Ti₅N₆ (Cmmm, #65); r2SCAN; crystallographic density D_x: 4.90 g/cm³; cohesion energy: 6.41 eV per atom; electronic DOS g(E_F): 0.323 per eV per atom